First-principles data

compound	symmetry	system	theory	remark	result
InSnSe3	P-1	-	PBEsol	-	density of states N(E) averaged over approximately EF ± 0.2 eV 0.261 states/eV per atom; G_Hill 12.28 GPa; aggregate Young's modulus Y (VRH) 31.61 GPa; Poisson's ratio (Voigt–Reuss–Hill average) 0.287; polycrystalline longitudinal elastic wave velocity vl 2.686 km/s; polycrystalline transverse sound velocity 1.469 km/s
K3SeO4F	I4/mcm	hydrogen incorporated on the fluorine sublattice, 1 out of 4	PBEsol	-	substitution energy 4.94 eV
Al6Cu2AgNi	Cm	neutral aluminum vacancy (site 5 of 6), supercell size: 30 atoms	vdW-DF2	-	density of states N(E) averaged over approximately EF ± 0.4 eV 0.237 states/eV per atom
AlCuNi	Cmcm	(001) slab, film 9.5 angstroms in thickness	LDA	-	density of states N(E) averaged over approximately EF ± 0.2 eV 0.434 states/eV per atom
Cu2Hg4Al2Te3Se5	Pm	-	r²SCAN	-	average volume per atom 27.4 Å³ per atom
PdK3H5	P4/mbm	neutral palladium vacancy, 36-atom host supercell, chemical potentials taken from the elemental phases	PBEsol	-	ΔEf 3.09 eV
NaTl3Cu4Te2O12	C2/m	Sb substituting for Cu, 1 in 8	PBEsol	not the ground state	calculated occupied-unoccupied gap 0.000 eV
GaIn5Mg4	P-1	-	PBEsol	-	average volume per atom 22.3 Å³ per atom
AgZr2Hf	P4/mmm	(110) slab, film 11.1 angstroms in thickness	PBEsol	doubtful	density of states N(E) averaged over approximately EF ± 0.2 eV 1.275 states/eV per atom
TlO3Cl	R3m	(11-20) slab, film 11.9 angstroms in thickness	GAM	doubtful: it includes the strain energy of another functional's geometry	surface formation energy 0.11 J m-2
BiAs2S4	P1	Ge substituting for As (site 4 of 4), 1 in 8	HSE06	doubtful: it includes the strain energy of another functional's geometry	substitution energy 0.69 eV
PtAg3	P-6m2	Pd substituting for Pt, 1 in 9	r2SCAN+rVV10	-	density of states N(E) averaged over approximately EF ± 0.4 eV 0.321 states/eV per atom
Pt3NiV2Si6	Fmm2	-	PBEsol+DMFT	-	largest lasting magnetic moment of any d shell in the paramagnetic regime 0.904 μB; instantaneous d-shell moment (maximum over sites) 2.083 μB; ratio of the quasiparticle effective mass to the band mass 1.565
InPtTa	F-43m	-	PBEsol	-	CBM effective mass 0.20 m0
SrPd4Si2	P42/mnm	-	vdW-DF3-opt1	-	density of states N(E) averaged over approximately EF ± 0.4 eV 0.463 states/eV per atom
Ba2Mg2ScBi4	C2/m	(001) surface, 7.2 Å film	r2SCAN+SOC	doubtful: it includes the strain energy of another functional's geometry	surface formation energy 0.46 J m-2
Ti2CoS4	C2/m	-	MACE-MPA-0 (machine-learned potential)	-	average volume per atom 15.9 Å³ per atom
In4SnTe5	I4/mmm	-	PBEsol	-	formation enthalpy -0.28 eV per atom
TbOCl (terbium oxide chloride)	P4/nmm	fluorine incorporated on the oxygen sublattice, 1 out of 8	PBEsol	-	unit cell dimension a 3.885 Å; lattice parameter c 6.651 Å; average nearest-neighbor distance at the 4-coordinate dopant site 2.354 Å; volumetric strain based on volume per atom 1.106 %
GaZr4N3	P63/mmc	neutral zirconium vacancy (3-fold site), 48-atom host supercell, chemical potentials taken from the elemental phases	r²SCAN	-	ΔEf 3.51 eV
VHf2C3	I4/mmm	-	rev-vdW-DF2	-	density of states N(E) averaged over approximately EF ± 0.2 eV 0.381 states/eV per atom
Ga3RhSc4	P4/mmm	(110) slab, film 4.7 angstroms in thickness	r2SCAN+SOC	doubtful: it includes the strain energy of another functional's geometry	surface formation energy 1.35 J m-2
ZnPdLa4	P4/mcc	(101) slab, film 9.3 angstroms in thickness	PBEsol	-	surface formation energy 0.88 J m-2
YLaSeS	R3m	neutral yttrium vacancy, 28-atom host supercell, chemical potentials taken from the elemental phases	r²SCAN	-	ΔEf 1.80 eV
Nb2ScMgN4	P2/m	oxygen incorporated on the nitrogen sublattice (next to 2 Mg, 3 Nb and 1 Sc), 1 out of 16	MACE-MPA-0 (machine-learned potential)	doubtful: the cells may differ in a second way, such as a distortion that only some of them made, so their differences needn't come from the stated change	substitution energy -2.54 eV
Bi3PtBa	P1	-	HSEsol	-	density of states N(E) averaged over approximately EF ± 0.4 eV 0.395 states/eV per atom
ZnCd5S5Te	P3m1	thallium incorporated on the cadmium sublattice (site 3 of 5), 1 out of 20	AM05	doubtful: the moment doesn't fit the electron count, so bands are partly filled on this k-mesh	net spin magnetisation per cell 0.552 μB; largest atomic spin magnetic moment 0.115 μB
Pd6Sr2Ge3	P31m	potassium incorporated on the strontium sublattice, 1 out of 6	r²SCAN	-	substitution energy 2.11 eV
Pt7Ir	Fm-3m	neutral iridium-on-platinum antisite (next to 2 Ir and 10 Pt), Pt-rich case, periodic cell with 32 atoms	HSE06	doubtful: it includes the strain energy of another functional's geometry	ΔEf -0.31 eV
SnIn2Br2I2	P-1	neutral bromine self-interstitial, supercell size: 35 atoms	HSE06	-	calculated maximum gap around the Fermi energy 1.743 eV; calculated occupied-unoccupied gap 0.000 eV
Al4Co3	R-3m	-	PBEsol	-	bulk modulus B 159 GPa
GaPtS	P21	(001) slab, film 8.4 angstroms in thickness	rev-vdW-DF2	-	calculated Eg 0.00 eV